Formula, Symmetry, System, Method, Remark, Result
monoclinic (P21/c) HfO2 with Sc on 12.5% of the cation sites and compensating vacancies on 3.12% of the O sites, -, "clamped to the polar phase's (001) plane at 0% biaxial strain, in its own lowest orientation, one quasi-random Hf28Sc4O62 cell", r2SCAN+rVV10, -, "Q_Bader(Sc), mean 2.11 e; Q_Bader(Hf), mean 2.71 e; Q_Bader(O), mean -1.36 e"
hydroxylated monoclinic HfO₂(1̄11) with terminal and bridging OH densities of 2.3 and 2.3 nm⁻² respectively, -, "ordered monolayer of the silanetriol C18H40O3Si (O-H* + R-Si(OH)3 → O-Si(OH)2R* + H2O, R = octadecyl)", r2SCAN+rVV10 on rev-vdW-DF2 geometries, "this kind of calculation missed its lab check; the silanes aren't cross-linked; at one density or more, protons moved, so the layer isn't quite the equation's product; at one density or more, includes a rearrangement of the surface", most favorable packing density by energy per molecule (2.29 or 4.58) 2.29 molecules/nm²
alpha-quartz SiO₂, "P3₂21, trigonal", "zirconium-copper pair (Zr_Si–Cuᵢ), charge +2, spin 1/2, about C1 symmetry, nucleus: O with 2 Si at 1.64 to 1.66 Å and 1 Cu at 2.28 Å, 2.28 Å from the atom with the most spin", HSE06, -, ¹⁷O HFC principal value A_ii (lowest in magnitude) -10.6 MHz; intermediate-magnitude principal value of the ¹⁷O hyperfine tensor -10.7 MHz; ¹⁷O HFC principal value A_ii (greatest in magnitude) -26.0 MHz; A_iso^core(¹⁷O) 3.52 MHz
polar orthorhombic (Pca21) Hf₀.₅Zr₀.₅O₂ with Ag on 6.25% of the cation sites and compensating vacancies on 4.69% of the O sites, -, "fully relaxed, one Hf₁₅Zr₁₅Ag₂O₆₁ SQS, uniform shift-across (SA) switching path through Pbcm, O passing through the cation planes", r2SCAN+rVV10, this method missed its lab check; real films switch at far lower fields, "E_c (intrinsic, max. path slope, forward) 20.8 MV/cm; intrinsic switching field from the maximum slope of the energy path, backward 17.0 MV/cm"
"aniline adsorbed on AlN(0001), with OH on three in four of the top Al atoms and H2O on the rest", -, "molecular adsorption, coverage 1.00 nm⁻²", r2SCAN+rVV10, "the slab has an unscreened polarization field; the surface is metastable, as it has a lower form", "substrate deformation energy E_def,sub 0.53 eV; adsorbate deformation energy 0.13 eV; interaction energy of adsorbate and substrate frozen in their adsorbed geometries -1.37 eV; nonlocal vdW term of the adsorption energy -0.35 eV"
one fluorine atom introduced into the amorphous Ti₄₇N₃₃O₂₀ structure, -, "individual cell, highest-lying saddle on the easiest path for long-range transport, Ti at 1.94, 1.97, 2.01 Å, zero-point vibrational energy omitted", PBEsol on rescaled r2SCAN geometries, "not checked against measurements; the glass itself settled at a site, which makes this unsure; the glass itself settled at a saddle, which makes this unsure; a most stable site has a host atom moved to another place, and a lower one may have been missed; for H in metallic glasses such barriers are mostly above the measured ones; a learned potential made the glass", diffusion activation energy 3.17 eV
bare Rh(111), -, "ordered monolayer of the phosphonic acid C11H23O3P (R-PO(OH)2 → RPO3H* + ½ H2, R = undec-10-enyl), 4.6 molecules per nm², 2 per cell", rev-vdW-DF2, this kind of calculation missed its lab check; such tilts were far too large, average inclination of the tails to the substrate normal 32 °
InF₃(011̄2) facet, -, "ligand transfer F* + SiCl3(CH3) → Cl* + SiFCl2(CH3), which hands Cl to a top In atom (originally bonded to 6 F), 1.17 nm² surface cell", rev-vdW-DF2//r2SCAN+rVV10, not checked against measurements, ΔE of the deepest bound state found vs. the separated reactants -1.23 eV; reaction energy from the most strongly bound state found to the separated products 0.42 eV
gas-phase reaction B(SiCl3)Cl2 → BCl2 + SiCl3, -, -, a collision-limit estimate on CCSD(T)//PBE0-D3(BJ), not checked against measurements, "log10 k_∞ (s⁻¹), upper bound, 200 °C -21.1; log10 k_∞ (s⁻¹), upper bound, 300 °C -14.0; log10 k_∞ (s⁻¹), upper bound, 400 °C -9.1"
"Al-N acid hydrolysis TS with H₃O⁺ in water, AlCl₂(H₂O)-NHAl(OH)₂(H₂O) cluster model of AlN", -, "3 further explicit waters, etchant at 1 mol/L, hydrolysis; at this point: Al-N breaks", B3LYP-D4/C-PCM, -, aluminum–nitrogen separation along the bond to the leaving group 3.254 Å; imaginary frequency magnitude 127 cm^-1
decomposition of Ni(CH₂CHCH₂)₂* to Ni(CH₂CHCH₂)(CH₂CHCH)* + H* over Ni/Si-terminated NiSi(111) in the presence of coadsorbed N(CH₃)₂ (2.6 nm⁻²), -, surface cell area 1.16 nm², RPBE//rev-vdW-DF2, "the layer rearranges into a higher form than its reference, and a lower one may exist; the reactant is unbound in this method, so this means little", "forward barrier E_a,fwd, referenced to the adsorbed reactant 0.89 eV"
fcc Ir Σ7(321)[1̄11] symmetric tilt GB with F solute, -, "substitutional solute on the Ir site, 1.21 atoms nm⁻²", r2SCAN + Landauer transport, this method missed its lab check on pure metals' clean boundaries; may not be converged, excess specific resistance relative to the clean boundary 0.014 fΩ m²; RA product 0.769 fΩ m²; average reflection probability R 60.6 %; Landauer G/A 0.7887 ×10¹⁵ S/m²
amorphous In-Ga-Zn oxide (In:Ga:Zn = 5:1:3), -, "O atom (bonded to 2 In and 1 Ga; 3.08 Å from the defect) at an O vacancy holding one H (charge +1; as H on metal; the missing O was bonded to 2 In and 2 Zn; nearest metals Zn at 1.9 Å, Zn at 2.0 Å, In at 2.2 Å, In at 2.4 Å and Ga at 3.3 Å)", r2SCAN, "not checked against measurements; a learned potential made the glass; without the cell's charged background, about 0.2 eV higher per unit of positive charge; with the core hole its sign may differ", "O 1s binding energy shift in the initial-state approximation, relative to the O mean in the pristine film 0.04 eV; initial-state ΔBE(O 1s) vs. the same atom without the defect -0.12 eV"
β-Ga2O3, C2/m, "Na on Ga's site, on the Ga site with 6 O neighbours at a mean 2.00 Å, net spin 1 μB at charge +1 and 0 μB at charge 0", HISS, -, "mass-weighted displacement ΔQ between charge states +1 and 0 2.93 amu^½ Å; max. atomic displacement, +1/0 0.21 Å"
amorphous oxide with a metal composition of In:Ga:Zn = 1:1:4, -, "Ga atom (neighbours O at 1.83, 1.85 and 1.88 Å; H at 1.63 Å; nearest metal Zn at 2.96 Å; 1.63 Å from the defect) at an O vacancy holding two H (charge +2; as one H on metal and a hydroxyl; the missing O was bonded to 1 In, 1 Ga and 2 Zn; nearest metals Ga at 1.9 Å, Zn at 2.0 Å, In at 2.6 Å, Ga at 3.3 Å and Zn at 3.5 Å)", r2SCAN, "such values missed their lab check; a learned potential made the glass; the structure isn't a minimum in HSE06; the sign means little, as η is near 1", ⁷¹Ga quadrupolar coupling constant C_Q 7.7 MHz; electric-field-gradient (EFG) asymmetry η 0.90
protolytic elimination of CH₄ from BCl₂CH₃ + HCl to form BCl₃ in the gas phase, -, -, transition-state theory with Eckart tunneling on ωB97M-V//ωB97X-D3(BJ), this method missed its lab check on rates, log₁₀ of the rate coefficient in cm³ molecule⁻¹ s⁻¹ at 100 °C in the high-pressure limit -31.9; log₁₀ of the rate coefficient in cm³ molecule⁻¹ s⁻¹ at 200 °C in the high-pressure limit -28.0; log₁₀ of the rate coefficient in cm³ molecule⁻¹ s⁻¹ at 300 °C in the high-pressure limit -25.4; log₁₀ of the rate coefficient in cm³ molecule⁻¹ s⁻¹ at 400 °C in the high-pressure limit -23.6
"(2×1)-reconstructed Ge(100) surface with one Ge–OH and one Ge–H per dimer, all Ge–OH on the same side of the row", -, "Zr atom (in C9H17N2Zr; bonded to 2 N and 5 C, and to O of the surface) of the adsorbed product of the step O-H* + ZrCp(NMe2)3 → O-Zr(C5H5)(NMe2)2* + HNMe2, adsorbed at a surface density of 0.78 × 10¹⁴ per cm²", r2SCAN ΔSCF on r2SCAN+rVV10 geometries, not checked against measurements; the product may have lower forms; less sure for a transition metal in a compound, Zr 3d5/2 core-level binding-energy shift relative to Zr bonded to 3 N and 5 C in gaseous ZrCp(NMe2)3 -0.27 eV; initial-state part of the Zr 3d5/2 shift (relative to Zr bonded to 3 N and 5 C in gaseous ZrCp(NMe2)3) 0.78 eV; final-state (screening) part of the Zr 3d5/2 shift (relative to Zr bonded to 3 N and 5 C in gaseous ZrCp(NMe2)3) -1.05 eV
cubic BN (F-43m) doped with Zn on 1.56% of the B sites (1.3×10²¹ cm⁻³), -, "neutral dopants on a regular lattice, r2SCAN cell of the dopant-free crystal, SOC off", LAK on r2SCAN geometries, not checked against measurements; its carriers are neither clearly free nor bound, dopant-induced CB edge shift (host-core reference) 0.050 eV; spectral weight retained by the conduction band edge 98 %; proportion of the CBM wavefunction residing on Zn 2.1 %; conduction band edge spin splitting (minority minus majority) 0.002 eV
gaseous BMe2(CH2Ph)⁻, -, "doublet, rearranged, anion of: (benzyl)dimethylborane", ωB97X-D3(BJ), the ion is at best metastable, Hirshfeld atomic charge of B 0.04 e; Hirshfeld ρ_s(B) 0.14
Si interstitial defect near the interface between SiO₂ and the underlying Si₃N₄, -, "2.3 Å into amorphous Si₃N₄ from interface 1, bonded to 2 N at charge +2 and to 1 N + 3 Si at charge -2", HSE06, one site in one model; includes a wider rearrangement of the stack; the defect moves or rebonds away from this site; not converged with the cell's size; this method missed its lab check, "ε(-1/-2) − E_VBM, a-Si₃N₄ 3.04 eV; E_C − E_t (-1/-2, a-Si₃N₄) 1.40 eV; ε(-1/-2) − E_VBM, a-SiO₂ 5.46 eV; E_C − E_t (-1/-2, a-SiO₂) 2.01 eV"
an O vacancy near the interface of orthorhombic HfO2(100) on amorphous SiO2, -, "3.0 Å into the amorphous SiO2 from interface 1, at a site bonded to 2 Si", HSE06, one site in one model; this method missed its lab check; includes rebonding, mass-weighted displacement ΔQ between charge states +2 and 0 14.7 amu^½ Å
perovskite BaTiO₃ with 1 Ga and 1 Ta both substituting for Ti per 8 formula units, -, "minimum-energy configuration among those sampled, fully optimized, Cm symmetry, a ≤ b ≤ c in pseudocubic notation", LDA, not checked against measurements, lattice parameter a 3.954 Å; lattice parameter b 3.954 Å; c-axis lattice constant 3.965 Å; V per formula unit 62.00 Å3; average inter-octahedral bond angle at the shared anions 176.0 °
h-BN, "P6₃/mmc, hexagonal", "oxygen-oxygen pair (O_N–O_N), at the measured lattice, charge -1, spin 1/2, about C1 symmetry, nucleus: B with 3 N at 1.44 to 1.48 Å, 3.47 Å from the atom with the most spin", r2SCAN on HSE06 geometries, -, ¹¹B quadrupolar coupling constant C_Q 3.44 MHz; site spin magnetisation (Voronoi-cell integration) 0.033 electrons
clean Ru(0001) surface, -, "band of the antisymmetric deformation of CH3 bonded to N (mixed with the umbrella of CH3 bonded to N; the higher in wavenumber of 2 such; 15 modes per cell) at the reacting site after the step Ti(NMe2)4 → Ti(NMe2)3* + NMe2*, cell area 1.0 nm²", r2SCAN+rVV10, the product may have lower forms, relative contribution of the named vibration to the band 80 %